Crystal & Space group & Case & Theory & Formation energy (E_F = E_g/2) [eV] \\
\hline
CuAlSnSe₄ & I4̄, No. 82 & V(Se), growth conditions giving the lowest defect formation energy & r²SCAN+rVV10 with HSE06 band edges & 1.77 \\